DFT results

With GGA-PBEsol, we obtain for a VTaC2(10-10) slab (R-3m, #166) (3.5 Å film) a surface energy σ of 3.05 J m⁻².

Calculations on a ScTlS2(11-20) slab (P63/mmc, #194) (9.5 Å film) with GGA-PBE yield a surface energy σ of 0.49 J m⁻².

With GGA-PBEsol, we obtain for a PdNiGeSi(1 1 0) slab (Pmm2, #25) (9.3 Å film) a surface energy σ of 0.90 J m⁻².

Calculations on a FeGa3(0 0 1) slab (P42/mnm, #136) (13.1 Å film) with AM05 (remark: doubtful: it includes the strain energy of another functional's geometry) yield a surface energy σ of 2.00 J m⁻².